Computed values

## SnSi<sub>3</sub> (P-4m2, #115), keeping the Si<sub>3</sub>Ge lattice
r2SCAN+rVV10 results
remark: doubtful: the gap is so narrow that the bands may be crossed or inverted
calculated minimum vertical band gap: 0.420 eV